Simulation summary

r2SCAN predicts that an O atom (bonded to 2 In and 2 Zn; 3.49 Å from the defect) at an O vacancy with one H 3.4 Å away (charge -1; as H on metal; the missing O was bonded to 1 Ga and 2 Zn; the metals nearest to the vacant site are Zn at 1.6 Å, Zn at 1.7 Å, Zn at 2.1 Å, Zn at 2.2 Å and Zn at 3.3 Å) in amorphous In-Ga-Zn-O (In:Ga:Zn = 1:1:4) (remark: not checked against measurements; a learned potential made the glass; it may ionize in a larger cell; metals trap two of the electrons, and in HSE06 such forms are almost never as stable as charge +1; includes a lasting rearrangement of the glass; without the cell's charged background, about 0.2 eV higher per unit of positive charge; with the core hole its sign may differ) has an initial-state O 1s binding-energy shift (relative to its element's mean in the defect-free film) of -0.42 eV and an initial-state O 1s binding-energy shift (relative to the same atom without the defect) of -0.04 eV.
r2SCAN predicts that an O atom (bonded to 1 In and 2 Ga; 2.71 Å from the defect) at an O vacancy (charge +2; the missing O was bonded to 1 In, 2 Ga and 1 Zn; nearest metals In at 2.0 Å, Ga at 2.0 Å, Zn at 2.2 Å, Ga at 2.4 Å and Ga at 3.4 Å) in amorphous In-Ga-Zn oxide (In:Ga:Zn = 2:3:1) (remark: not checked against measurements; a learned potential made the glass; includes a lasting rearrangement of the glass; without the cell's charged background, about 0.2 eV higher per unit of positive charge; with the core hole its sign may differ) has an initial-state O 1s binding-energy shift (relative to its element's mean in the defect-free film) of -0.19 eV and an initial-state O 1s binding-energy shift (relative to the same atom without the defect) of -0.17 eV.